wurtzite aluminum antimonide
functional: revTPSS
computed smallest direct gap: 1.129 eV
expt.: AlSb (phase not stated): smallest direct gap 2.38 eV (25 K)

SnSc2Se4 [R-3m]
functional: TPSSh
computed smallest direct gap: 1.568 eV

Ag2HfBr5I [I4mm]
functional: HSE
computed smallest direct gap: 2.891 eV
median energy of the optical transitions: 8.019 eV

orthorhombic silicon diselenide, (001) plane strained biaxially by +3%
functional: HSE06@PBE
computed smallest direct gap: 2.969 eV

CuAg3Hg2Si2S8 [P1]
functional: GW (G₀W₀@r²SCAN)
computed smallest direct gap: 1.300 eV

RbScGaF7 [Amm2], uniaxially strained by +1.2% along [001]
functional: HSE
computed smallest direct gap: 7.111 eV
energy relative to the unstrained cell: 0.345 meV/atom
uniaxial stress, positive in tension: 0.995 GPa

Mg4Zn4S7Se [P3m1], +1.5% biaxial strain in the (10-10) plane
functional: TASK
computed smallest direct gap: 3.564 eV

α-niobium dioxide [I4_1/a], (001) plane strained biaxially by -0.5%
functional: DSH
computed smallest direct gap: 1.696 eV